Calculated properties

w-ZnO:Cd with Cd at 25% of cation sites, (0001) film at -2% biaxial strain, one quasi-random Zn36Cd12O48 cell, lowest unconstrained path found for polarization reversal in 48 formula units
functional: LDA
remark: not checked against measurements
switching barrier: 69.5 meV per formula unit

shorted thin-film capacitor of wurtzite-structured Al0.67Sc0.33N(0001) with Ti-terminated TiN(111) as top and bottom electrodes, 8 cation planes thick, ordered alloy with zigzag chains of the rarer cation, rock-salt TiN strained to fit the film, abrupt single-domain model, with Sc in place of all the outermost cations at its top interface, polarized toward the top interface
functional: LDA on r2SCAN+rVV10 geometries
remark: not checked against measurements; the electrode is strained by up to 5.6%
shift of the top interface's electron barrier from the stoichiometric interface's: -0.34 eV

amorphous SiO2 surface model (OH coverage = 4.1 nm⁻²), band of the Si-O stretch of OH bonded to Si (mixed with the antisymmetric Si-O stretch of O bonded to two Si; the lower in wavenumber of 2 such; one mode per cell) at the reacting site after the step O-H* + O-Si(nPr)Cl2* → (O)2Si(nPr)Cl* + HCl (earlier: Si(nPr)Cl3 binds at O-H and loses Cl as HCl), 1.5 nm² cell
functional: PBEsol
remark: one small patch, and a learned potential made the glass; the product may have lower forms
mean length of the stretching bonds: 1.620 Å

gas-phase abstraction reaction of F atoms with AlH(CH3)2 to give AlH(CH2)(CH3) and HF
functional: ωB97M-V//ωB97X-D3(BJ)
remark: this method missed its lab check on activation energies; the saddle lies below the separated products
activation enthalpy at 298 K (from separated reactants, doublet path): -185.2 kJ/mol

F on O's site in amorphous In-Ga-Zn oxide (In:Ga:Zn = 1:2:1)
functional: HSE06 (relaxed in HSE06)
remark: a learned potential made the glass; not checked against measurements; the sites that gave a value needn't be typical
standard deviation over sites of the Fermi level, counted upwards from the conduction band minimum, at which the ion takes two electrons and parts into a neutral O vacancy and a distant ion (charge +1): 0.24 eV

bare monoclinic ZrO2(001), etch step CH3Cl(g) → CH3 (on 1 O) + Cl (on 2 Zr) (CH3Cl breaking its C-Cl bond), 1.07 nm² cell
functional: HSE06-D3(BJ)//r2SCAN+rVV10
remark: not checked against measurements; the surface is metastable, as it has a lower form
activation barrier (from the adsorbed state): 1.96 eV
transition-state energy (relative to the separated reactants): 1.09 eV
reverse barrier: 3.19 eV

In-Ga-O in the amorphous phase (In:Ga at. ratio 1:1), O atom (neighbours Ga at 1.92 Å (which has 6 O), In at 2.03 Å (4 O), In at 2.20 Å (6 O); 3.03 Å from the defect) at an O vacancy (charge 0; the missing O was bonded to 1 In and 2 Ga; nearest metals In at 1.3 Å, Ga at 1.6 Å, In at 3.5 Å, Ga at 3.5 Å and Ga at 3.5 Å)
functional: LAK on r2SCAN geometries
remark: such values missed their lab check; a learned potential made the glass; includes a lasting rearrangement of the glass
quadrupole coupling C_Q of ¹⁷O: 5.69 MHz
field-gradient asymmetry η: 0.83

low-density a-InGaZnO4 (ρ = 4.75 g/cm³), O atom (neighbours In at 2.07 Å (which has 5 O), In at 2.12 Å (5 O), In at 2.16 Å (5 O)), defect-free, quenched sample 8, 1 eV broadening, energy scale calibrated to ZnO's measured peak
functional: r2SCAN with a full core hole
remark: such values missed their lab check; a learned potential made the glass
onset of the O K-edge absorption (where the cross-section reaches 0.25 Mb): 531.35 eV
centroid of the O K-edge absorption (over 528 to 548 eV): 538.16 eV
peak energy of the O K-edge absorption (1st of 3 peaks): 532.8 eV
peak energy of the O K-edge absorption (2nd of 3 peaks): 535.6 eV
peak energy of the O K-edge absorption (3rd of 3 peaks): 538.7 eV

layered hexagonal (held flat) GaN with In on 16.7% of the cation sites, clamped to the wurtzite phase's (0001) plane at -2% biaxial strain, one quasi-random Ga40In8N48 cell
functional: PBEsol
remark: not checked against measurements
lattice constant a: 3.176 Å
lattice constant c: 5.763 Å

gaseous Hf(OMe)4(PMe3), name: tetramethoxo(trimethylphosphine)hafnium
functional: binary-encounter-Bethe (BEB) theory on G0W0 levels//ωB97X-D3(BJ)
remark: not checked against measurements
electron-impact ionization rate coefficient (Maxwellian electrons, kT = 2 eV): 1.1e-15 m³/s
electron-impact ionization rate coefficient (Maxwellian electrons, kT = 3 eV): 8.2e-15 m³/s
electron-impact ionization rate coefficient (Maxwellian electrons, kT = 5 eV): 5.2e-14 m³/s
electron-impact ionization rate coefficient (Maxwellian electrons, kT = 10 eV): 2.7e-13 m³/s

clean NiAl(110) surface, ordered monolayer of the phosphonic acid C6H7O3P (R-PO(OH)2 → RPO3H* + ½ H2, R = phenyl)
functional: optB88-vdW on rev-vdW-DF2 geometries
remark: not checked against measurements; a small difference, which magnifies errors
reaction energy per added molecule (on going from 3.46 to 4.33 per nm², negative if favourable): -2.8 eV

amorphous Al2O3 on amorphous InGaZnO4, O atom (bonded to 1 H at 0.98 Å, 1 Zn at 1.96 Å and 1 Ga at 1.99 Å; bonded to the added H; 1.7 Å into the amorphous InGaZnO4 from the interface) at Cu on Ga's site with added H (charge 0; spin moment 1 μB; 1.5 Å into the amorphous InGaZnO4 from the interface) in a stack
functional: HSE06 ΔSCF
remark: atoms' shifts narrowly missed their lab check; one small model of the interface; the mean of any spin-split line; includes a wider rearrangement of the stack
core-level O 1s binding-energy shift (relative to the same atom without the defect): 2.20 eV

Al2SbAs [P-4m2], Bi on As's site, an ordered alloy, with the pure elements as reservoirs
functional: HSE06
remark: not checked against measurements
formation energy with Fermi level in mid gap: 1.20 eV
most stable charge with Fermi level in mid gap: 0.00 e
formation energy with Fermi level at valence band top (charge 0): 1.20 eV

the reaction Rh(C2H4)2(Cp)* → Rh(C2H4)(Cp)* + C2H4* on Rh(111) precovered with 12.7 H per nm², 1.57 nm² cell
functional: RPBE//rev-vdW-DF2
remark: only an estimate, as no saddle converged; the reactant is unbound in this method, so this means little
activation barrier from the adsorbed reactant: 0.95 eV

thermal ALD of ZrAl3 on Al-terminated D0_23-ZrAl3(110) using ZrBr4 and Al(CH3)3 dosed in that order, doses: 10 Pa for 2 s then 100 Pa for 10 s, with 5 s purges
functional: a mean-field microkinetic model on optB88-vdW//rev-vdW-DF2 (worse than guessing on published processes)
remark: this model missed its lab check; saturation is unsure, as dense layers rebuild the surface; no growth of ZrAl3, with solid ZrC favoured; that may be false, as this functional puts deposition too far uphill; not yet steady
net Al growth per cycle (100 °C): 0.00 atoms/nm²
net Zr growth per cycle (100 °C): 0.028 atoms/nm²

aqueous conversion of [Ir(C6H5N3)(OH)(H2O)4]²⁺ (octahedral, singlet, ligand bound by 1 ring N, protonated at ring N) to [Ir(C6H4N3)(H2O)5]²⁺ (octahedral, singlet, ligand bound by 1 ring N), balanced by liquid water; ligand, in any protonation state: benzotriazole
functional: ωB97M-V/SMD//B3LYP-D4 with no outer waters
remark: not checked against measurements
standard Gibbs energy change at 25 °C: 6.2 kJ/mol